When Au2Ag3 (Immm) is calculated with DFT-PBEsol (remark: without LO-TO splitting), the highest zone-center phonon frequency is 161 cm⁻¹.

When RuPt4 (I4/m) is calculated with hybrid DFT (HSE06) (remark: without LO-TO splitting), the highest zone-center phonon frequency is 183 cm⁻¹.

We ran DFT-PBEsol on Cd3ZnSeTe3 (R3m) (remark: without LO-TO splitting) and found that its highest zone-center phonon frequency is 212 cm⁻¹.

We ran PET-OMat-S (machine-learned potential) on ScAsS3 (R3c) (remark: without LO-TO splitting) and found that its highest zone-center phonon frequency is 357 cm⁻¹.

We ran rev-vdW-DF2 on CdSnSeTe (R-3m) (remark: without LO-TO splitting) and found that its highest zone-center phonon frequency is 143 cm⁻¹.

We ran DFT-PBEsol on Pb2ZnSn3Se6 (C2/m) (constrained to the Pb2CdSn3Se6 lattice) (remark: without LO-TO splitting) and found that its highest zone-center phonon frequency is 221 cm⁻¹.

When BaMg2P2 (I4/mmm) is calculated with DFT-PBEsol (remark: without LO-TO splitting), the highest zone-center phonon frequency is 343 cm⁻¹.

When In4GeO8 (C2/m) is calculated with DFT-PBEsol (remark: without LO-TO splitting), the highest zone-center phonon frequency is 694 cm⁻¹.